Computed values

gallium zinc oxide (amorphous, 5 Ga per 1 Zn), O atom (bonded to 3 Ga at 1.81 to 1.96 Å), quenched sample no. 4, free of defects by DFT-r2SCAN (remark: such values missed their lab check; a learned potential made the glass) → electric quadrupole coupling constant C_Q of the O-17 nucleus 5.20 MHz, asymmetry parameter of the nuclear quadrupole interaction 0.35
3C-SiC, vanadium dopant on a Si site, lowest-energy configuration for each charge state by DFT-HSE06 (remark: not checked against measurements) → lowest eigenvalue of the elastic dipole tensor in charge state 0 (positive for lattice expansion) 4.6 eV, middle principal value of the elastic dipole tensor Pij at q = 0 (positive = expands the crystal) 4.6 eV, highest principal component of the elastic dipole tensor, P_max (charge state 0, positive for expansion of the host) 7.1 eV